SiClI* → SiCl* + I* on the Si-terminated (10-11) surface of hexagonal MoSi₂ / rev-vdW-DF2 (remark: not checked against measurements; the surface itself rearranges) / Δ_rE for separately adsorbed species -0.56 eV
W(110) (clean surface), surface W atom (bonded to 10 W, and to N and C of the adsorbate; 0.1 Å above the adsorbate-free surface's top heavy atom) beside intact adsorbed 1,2,4-triazole, coverage 0.88 per nm² / r2SCAN ΔSCF on r2SCAN+rVV10 geometries (remark: its lab check passed, but had no case like this) / W 4f7/2 binding energy (referenced to the Fermi level, calibrated to one measured line) 31.47 eV / E_B(W 4f7/2) − E_B(substrate W 4f7/2) 0.08 eV / initial-state component of the W 4f7/2 binding energy shift with respect to the substrate line 0.20 eV / W 4f7/2 core-level shift from the substrate line (final-state part only) -0.12 eV
hexagonal GaN, interstitial boron atom, charge +3, no free-carrier scattering, averaged over directions / PBEsol (partly with r2SCAN force constants) + T-matrix and Boltzmann transport (remark: the same calculation in r2SCAN missed its lab check on dopants that give free carriers; the defect's scattering is probably a little low; rough, as it's largely extrapolated to long waves; from a small supercell, whose images affect the defect strongly; rough, as an atom is too loosely held to be harmonic; the force constants are rough) / phonon thermal conductivity at 300 K and a defect density of 1 × 10²¹ cm⁻³ 11.0 W/(m K)
amorphous In-Ga-Zn-O (In:Ga:Zn = 3:1:2), O atom (bonded to 2 In, 1 Ga and 1 Zn; 2.51 Å from the defect) at an O vacancy (charge 0; the missing O was bonded to 3 In and 1 Zn; nearest metals Zn at 1.5 Å, In at 2.0 Å, In at 2.4 Å, In at 2.7 Å and In at 3.4 Å) / r2SCAN (remark: such values missed their lab check; a learned potential made the glass; includes a lasting rearrangement of the glass) / ¹⁷O quadrupolar coupling constant C_Q 3.42 MHz / η_Q 0.60